DFT results

Sc4AgZn3 [R-3m], (11-20) surface / r²SCAN / work function Φ: 3.85 eV
MoSi2-type Zr2Pd [I4/mmm], (110) surface / r2SCAN+rVV10 / work function Φ: 3.87 eV
Zn5Mo [No. 71], (101) facet / r²SCAN / work function Φ: 4.75 eV
Cu2La3Si3 [No. 63], (170) facet / r²SCAN / work function Φ: 2.91 eV
Pd2Mg5 [No. 194], (11-20) facet / r²SCAN / work function Φ: 3.76 eV
CoAs [P63/mmc], (10-10) surface / r²SCAN / work function Φ: 5.09 eV
Zr3Si2 [P4/mbm], (100) surface / r²SCAN / work function Φ: 3.63 eV
Rh5Ge3 [Pbam], (100) surface / r²SCAN / work function Φ: 4.51 eV
ZrNb5C4 [C2/m], (100) surface / r²SCAN / work function Φ: 4.18 eV
Y4TeS2 [No. 166], (10-14) facet / r²SCAN / work function Φ: 2.90 eV
Pd5Au2Sb [I4/mmm], (112) surface / r²SCAN / work function Φ: 4.78 eV
Sn2WTh [No. 62], (210) facet / r2SCAN+rVV10 / work function Φ: 4.09 eV
Pd4RbS2 [No. 65], (010) facet / r²SCAN / work function Φ: 1.26 eV
CoNi2AlSi5 [C2/c], (11-2) surface, no spin / r²SCAN / work function Φ: 4.91 eV
Al2Fe3Th [No. 191], (10-12) facet / r²SCAN / work function Φ: 3.64 eV
CuRbTe2 [No. 129], (203) facet / r2SCAN+rVV10 / work function Φ: 4.46 eV